Simulation summary

| formula | space group | system | method | remark | result |
|---|---|---|---|---|---|
| BiSb3S3Te3 | - | germanium-for-bismuth substitution (Ge(Bi)) in a sheet, 1 in 4 | PBEsol | - | work function 5.15 eV |
| ordered Hg0.375Zn0.625S | Pm, monoclinic | neutral missing mercury atom (v(Hg)) (site 3 of 3), 32-atom cell, from the pure elements | PBEsol | doubtful | defect formation energy 2.50 eV |
| WIr3 | Pm-3m, cubic | - | r²SCAN | - | energy of formation -0.29 eV per atom |
| La2Ru3Ni | R-3m, rhombohedral | neutral missing nickel atom (v(Ni)), 24-atom cell, from the pure elements | OFR2 | doubtful: it includes the strain energy of another functional's geometry | defect formation energy 1.53 eV |
| Ru2AlP | Cmcm, orthorhombic | - | PET-MAD-S 1.6 (machine-learned potential) | - | lowest optical phonon at the zone centre (negative if imaginary) 62.45 cm⁻¹ |
| Ca2Cu2Ga | C2/c, monoclinic | - | PBEsol | - | elastic Debye temperature 279.4 K |
| Sc2RhGa8 | Cmmm, orthorhombic | hafnium-for-scandium substitution (Hf(Sc)), 1 in 6 | LDA | doubtful: it includes the strain energy of another functional's geometry | substitution energy 0.66 eV |
| Bi2STeCl2 | P3m1 | Br substituting for Cl (site 1 of 2), 1 in 8 | r²SCAN | doubtful: it includes the strain energy of another functional's geometry | substitution energy 0.22 eV |
| La4RuZn2 | C2/m, monoclinic | - | rev-vdW-DF2 | doubtful: it includes the strain energy of another functional's geometry | energy of formation -0.26 eV per atom |
| SrNiTeO6(11-20) surface | P312, trigonal | 10.0 Å film | HSE06 | doubtful: the cells may be in different spin or electronic states, so their differences needn't come from the stated change | ionization potential 7.40 eV |
| Cd2Hg2SSe3 | P3m1, trigonal | - | HSE06 | - | calculated widest gap near the Fermi level 0.573 eV; calculated gap between filled and empty levels 0.573 eV |
| PtSSe | - | iodine-for-selenium substitution (I(Se)) in a sheet, 1 in 12 | r²SCAN | - | substitution energy 1.31 eV |
| LiSb3O8 | P21/c | Pd substituting for Li, 1 in 4 | PBEsol | - | substitution energy 4.88 eV |
| ε-Ni3N | - | tin-for-nickel substitution (Sn(Ni)), 1 in 18 | MACE-MPA-0 (machine-learned potential) | - | substitution energy 1.11 eV |
| Hf2ZrTaFe8 | P3m1 | Y substituting for Hf (next to 12 Fe, 3 Hf and 1 Ta), 25% Y | MVS | - | density of states within about 0.4 eV of the Fermi level 0.545 states/eV per atom; spin polarisation near the Fermi level 14.39 %; net spin moment of the cell 31.41 μB; largest spin moment on one atom 2.658 μB |
| Mn6Fe6Co2Ni | Cm, monoclinic | - | HISS | doubtful: it includes the strain energy of another functional's geometry | energy of mixing from Mn2Fe2Ni and Mn2Fe2Co in the R3m structure -23.45 meV/atom |